the gas-phase dissociation SnCl3(dmae) → SnCl3 + dmae, dmae: 2-dimethylaminoethoxo by ωB97M-V//ωB97X-D3(BJ) (remark: not checked against measurements) → BDE at 0 K 3.72 eV
N2O adsorbed on bare Cu2O(111), coverage 0.81 per nm², intact by RPBE-D3//r2SCAN+rVV10 (remark: distant slab atoms move, so it may depend on the cell's size; the surface is metastable, as it has a lower form) → E_ads (negative for stable adsorption) -0.60 eV
amorphous Si3N4 with 4.3 NH2 and 4.3 NH per 100 Å² of surface, (cyclopentadienyl)tris(dimethylamido)hafnium adsorbed on a full inhibitor layer of 1,2,4-triazole (bound by triazole + NH2* → C2H2N3* + NH3; 3.4 per nm²), 1.16 nm² surface unit cell by r2SCAN+rVV10 (remark: one patch of a glass that a learned potential made; the slab has a lower form) → d(Hf_mol···N_inh), shortest 2.56 Å, h(Hf) of the precursor above the uppermost heavy atom of the unperturbed layer 2.1 Å, net charge of the adsorbed molecule by Bader charge analysis 0.00 e
the fourth transition state in the aqueous cleavage of the Si-O bond of Si(OSiH3)2F-OSiH3 (a cluster model of SiO2) by water, 3 further explicit waters, in pure water, associative path; at this point: Si-O breaks by B3LYP-D4/C-PCM → silicon–oxygen separation along the bond to the leaving group 2.281 Å, magnitude of the unstable-mode frequency 127 cm^-1
Zn–Cs pair (neutral atoms, isolated), lowest-energy state found, with respect to the isolated atoms by scalar-relativistic MP2 (remark: not checked against measurements) → energy relative to the separated atoms at R = 0.45 Å 3274.3 eV, energy relative to the separated atoms at R = 0.5 Å 2352.6 eV, energy relative to the separated atoms at R = 0.6 Å 1312.2 eV, energy relative to the separated atoms at R = 0.7 Å 779.9 eV, energy relative to the separated atoms at R = 0.8 Å 472.2 eV, energy relative to the separated atoms at R = 0.9 Å 287.7 eV
single Rh atom on freestanding 1T-PtS2 monolayer with one S vacancy in the top S layer by RPBE on r2SCAN+rVV10 geometries (remark: not checked against measurements) → through-layer migration barrier for an atom landing on the upper face, relative to its landing site 2.47 eV, crossing barrier from the lower face to the upper face, with the landed adatom as initial state 1.91 eV
m-HfO2, interstitial Mo, charge +2, spin 1, about Ci symmetry, nucleus: Hf with 7 O at 2.03 to 2.25 Å, 3.3 Å from the atom with the most spin, mean of 2 alike by PBEsol on HSE06 geometries (remark: hardly checked against measurements for such a metal; the ground state is unsure; the isotropic part lacks core polarization) → ¹⁷⁷Hf isotropic hyperfine parameter a_iso 2.88 MHz, ¹⁷⁷Hf anisotropic hyperfine parameter b (A∥ = a + 2b) 0.15 MHz
dissociation of adsorbed CHCHCHC into adsorbed CCHCHC and H on Ir(211) by harmonic transition-state theory on r2SCAN+rVV10//rev-vdW-DF2 (remark: the same calculation in rev-vdW-DF2 missed its lab check on barriers; the barrier may be far too high, as the path may not begin at the reactant's lowest pose) → base-10 logarithm of the forward reaction rate constant in s⁻¹ at 200 °C 7.8, base-10 logarithm of the forward reaction rate constant in s⁻¹ at 300 °C 8.8, base-10 logarithm of the forward reaction rate constant in s⁻¹ at 400 °C 9.5, log10 of the reverse rate constant in s⁻¹ at 300 °C, per site at unit coverages 6.6
6.25 cat.% Y-doped monoclinic (P21/c) ZrO2 with charge-compensating vacancies on 1.56% of the oxygen sites and the dopants filling consecutive cation planes perpendicular to the c axis of the polar phase, no external stress, supercell composition Zr30Y2O63 by HSE06 (remark: not checked against measurements) → smallest of the three pseudocubic lattice parameters 5.175 Å, intermediate pseudocubic lattice parameter 5.208 Å, longest pseudocubic lattice parameter 5.338 Å
β-Ga2O3 (C2/m), Zn replacing Ga, tetrahedrally coordinated Ga site, charge state -1, free-carrier scattering neglected, defect concentration 1 × 10²⁰ cm⁻³ by r2SCAN + T-matrix and Boltzmann transport (remark: this method missed its lab check on dopants that give free carriers; the longest shear waves are probably too slow) → mean rate of pure mass-difference scattering of phonons by defects at 1 THz 0.00031 ns⁻¹
H interstitial in amorphous In2O3, 180-atom cell, configuration 5, Fermi energy at the conduction band edge, ½H2 reference by r²SCAN (remark: a learned potential made the glass; the activation energy is too high, to judge by measurements) → E_f + E_m (lowest formation energy, long-range migration barrier), q = +1 -0.41 eV
amorphous In-Ga oxide (In:Ga = 2:1), In atom (bonded to 5 O; 3.72 Å from the defect) at interstitial H (charge +1; as a hydroxyl; nearest metals Ga at 2.5 Å, Ga at 2.6 Å, In at 2.7 Å, In at 2.8 Å and In at 2.9 Å) by r²SCAN (remark: such values missed their lab check, which had only other elements; a learned potential made the glass; the sign means little, as η is near 1) → ¹¹⁵In C_Q -196 MHz, electric-field-gradient (EFG) asymmetry η 0.90
gaseous SnMe(NMe2), name: (dimethylamido)(methyl)tin by ωB97X-D3(BJ) → net atomic charge of tin in the Hirshfeld scheme 0.32 e, methyl ligand Hirshfeld charge q(Me) -0.17 e, net Hirshfeld charge on the dimethylamide ligand -0.15 e
low-density non-crystalline InGaZnO4 (mass density 4.75 g/cm³), O atom (bonded to 3 In at 2.12 to 2.19 Å), pristine structure from quench run 1 by LAK on r2SCAN geometries (remark: such values missed their lab check; a learned potential made the glass) → C_Q(¹⁷O) 4.61 MHz
amorphous Ta4N5 with one Ta atom replaced by B, site average by r²SCAN (remark: not checked against measurements; a learned potential made the glass; some hops differ from the host atom's; only 2 sites gave a value; sites were chosen for an easy hop of the host's atom) → binding energy with an adjacent tantalum vacancy, positive when binding is favorable -0.14 eV, activation energy of the vacancy hop relative to that of Ta itself (difference in barriers minus vacancy binding) -0.18 eV
Ge (P63/mmc), As_Ge at the (0001) I3 (T2) stacking fault, charge q = +1, vs. the same site in the bulk crystal by PBEsol on rescaled r2SCAN geometries (VASP) (remark: not checked against measurements) → relative energy of the site with local hexagonal stacking at a distance of 1.2 Å from the middle of the fault -0.003 eV, segregation energy in a cubic-stacked layer 2.1 Å from the fault centre 0.017 eV
antipolar orthorhombic (Pbca) HfO2 with Ce on 12.5% of the cation sites, with the dopants filling adjacent cation planes in turn, normal to the polar phase's c axis, no external stress, supercell composition Hf28Ce4O64 by r²SCAN → smallest of the three pseudocubic lattice parameters 5.069 Å, intermediate pseudocubic lattice parameter 5.119 Å, longest pseudocubic lattice parameter 5.266 Å
TiCl4 adsorbed on GaN(0001), with H on three in four of the top Ga atoms, molecular adsorption, coverage 0.95 nm⁻² by RPBE-D3//r2SCAN+rVV10 (remark: not checked against measurements; the slab has an unscreened polarization field; a bond of the surface opens) → E_ads (negative for stable adsorption) -1.70 eV
O* on Ru(0001) with 9.8 pre-adsorbed O* per nm², 1.02 nm² surface supercell by optB88-vdW//rev-vdW-DF2 (remark: the same calculation in rev-vdW-DF2 missed its lab check on clean surfaces) → ΔE_f [H2O(g)/H2(g) reference] 0.29 eV, change in adsorbate binding energy from the clean surface (positive = weakened, negative = strengthened) 0.98 eV
thermal ALD of TiSi2 on Si-terminated C54 TiSi2(111) using TiF4 followed by SiH3Cl, doses: 10 Pa for 2 s then 100 Pa for 10 s, with 5 s purges by a mean-field microkinetic model on rev-vdW-DF2 (worse than guessing on published processes) (remark: this model missed its lab check; some by-products' volatility is assumed; saturation is unsure, as dense layers rebuild the surface; self-limited growth; the amount may depend on the film's assumed reach) → net Si growth per cycle at 400 °C 13 atoms/nm², net Ti growth per cycle at 400 °C 6.4 atoms/nm²
cleavage of hydrogen from surface-bound SiHI3, with SiI3 and H both staying adsorbed, on tetragonal WSi2(112) terminated by silicon by harmonic transition-state theory on r2SCAN+rVV10//rev-vdW-DF2 (remark: the same calculation in rev-vdW-DF2 missed its lab check on barriers; further bonds break past the saddle) → log10 of the reverse rate constant in s⁻¹ at 300 °C, per site at unit coverages -2.5, log₁₀ of the surface reaction probability per collision from the gas phase at 300 °C -0.1
tetragonal BaTiO3, In replacing Ba, optimal growth conditions for doping, In at -0.02 eV and Ba at -3.81 eV on a chemical-potential scale where the pure elements are 0 by r2SCAN with HSE06 band edges (remark: the perfect host is probably unstable at 0 K; not checked against measurements) → E_form at the VBM (q = +1) -0.89 eV, E_form at the VBM (q = 0) 1.54 eV, E_form at the VBM (q = -1) 4.31 eV, ΔH_f (E_F = E_VBM + E_g/2) 0.76 eV
hexagonal La2O3 (P-3m1), O monovacancy, 4-fold La-coordinated O site, mean distance 2.39 Å, total magnetic moment 0 μB for q = +2 and 1 μB for q = +1, metastable configuration for q = +1 by HISS (remark: the host also self-traps holes; such barriers missed their lab check, and real ones can be far lower) → Marcus barrier for hole capture in charge state +1 2.12 eV
amorphous Al2O3 with 7.2 OH per nm², reaction [C2H3O2]* + WF6 → F* + [C2H3O2]WF5* at a full inhibitor layer of acetic acid (bound by AcOH + OH* → C2H3O2* + H2O; 5.4 per nm²), 1.11 nm² cell by ωB97M-V//r2SCAN+rVV10 (remark: not checked against measurements; one patch of a glass that a learned potential made; other bonds change too; the reference layer relaxed to a lower form; the slab has a lower form) → ΔE_rxn (separated reactants → adsorbed products) 0.10 eV